First-principles data

free-standing (010) slab of polar orthorhombic (Pca21) ZrO$_2$ with 4 cation layers, bulk P along [001], H$_2$O surface density of 2 per 27 Å² on each of the two faces / r²SCAN+rVV10 (remark: not checked against measurements; it may have no barrier to the lower form; only metastable) / mean d(M–O_4c) at the surface 2.18 Å / avg. Bader charge of surface O (CN = 4) -1.35 e / mean cation–OH bond distance for 1-fold coordinated OH at the surface 2.00 Å / average Bader charge on surface OH species coordinated to 1 metal atom -0.66 e / ⟨M–OH⟩ bond length for surface OH shared by 2 metal centers 2.17 Å / ⟨q$_{Bader}$⟩ of μ_2-OH at the surface -0.69 e
free-standing (001) slab of polar orthorhombic (Pca21) HfO$_2$ with 6 cation layers, polar axis: c, substitution: O → NH, number per face per cell: 1, cell area: 26 Å², face labels: by as-cut polarization / r²SCAN+rVV10 (remark: not checked against measurements; the film left that phase as it relaxed, and what it became depends on the search) / average M–O_4c bond length on the positive polar face 2.22 Å / mean Bader charge q$_B$ of μ_4-O at the surface on the positive side of the polarization -1.36 e